{"formula": "clean Ir(111) surface", "case": "band of the C-H stretch of CH bonded to two C, Ir and Pt (2 modes per cell) at the reacting site after the step Pt(MeCp)Me3 → C9H15Pt* + H* (Pt(MeCp)Me3 dissociates at a C-H bond of the ring's methyl), cell covering 1.0 square nanometres", "xc": "r2SCAN+rVV10", "remark": "such values missed their lab check in r2SCAN+rVV10; the product may have lower forms", "mean harmonic wavenumber weighted by IR intensity [cm^-1]": 3156, "ν_anh (Morse estimate) [cm^-1]": 3027, "harmonic frequency of the deuterated isotopologue (D replacing H) [cm^-1]": 2330}
{"formula": "(11̄02)-oriented α-Al₂O₃ with a hydroxylated surface (4.1 terminal and 4.1 bridging OH sites/nm²)", "case": "band of the Al-O stretch of OH bonded to Al (one mode per cell) at the reacting site before the step O-H* + SiMe3(NMe2) → O-SiMe3* + HNMe2, cell covering 1.2 square nanometres", "xc": "PBEsol", "remark": "such values missed their lab check in r2SCAN+rVV10", "harmonic frequency [cm^-1]": 639}
{"formula": "HfO₂ (hafnium(IV) oxide)", "sg": "Pca2₁", "case": "strontium-hydrogen pair (Sr_{Hf}–Hᵢ), charge -3, C1 symmetry, local vibrational mode: the 3rd highest of 3", "xc": "HSE06 at r2SCAN's lattice", "harmonic vibrational frequency [cm^-1]": 1148}
{"formula": "bare amorphous InGaZnO4", "case": "band of the antisymmetric deformation of CH3 bonded to Ga (mixed with the antisymmetric deformation of CH3 bonded to Al; 2 modes per cell) at the reacting site before the step AlMe2* → AlMe* + Me* (earlier: AlMe3 monomer dissociates at its bond to Me), 1.2 nm² cell", "xc": "PBEsol", "remark": "such values missed their lab check in r2SCAN+rVV10; one small patch, and a learned potential made the glass", "mean harmonic wavenumber weighted by IR intensity [cm^-1]": 1378}